DFT results

With r2SCAN, we obtain for As₄CrCs₂Nb (Ccce, #68) a mean atomic volume of 32.7 Å^3/atom.
Calculations on GeLa₂O₆Sr (Pna2₁, #33) (no spin) with r2SCAN+U yield a formation energy from the elements of -3.23 eV per atom.
With r2SCAN, we obtain for AlCrO₂ (01-12) (R-3m, #166) an ionisation energy of 4.13 eV.
With r2SCAN+U, we obtain for Ba₂CrFeO₅ (P-62m, #189) a net spin moment of 0.00 μB/atom.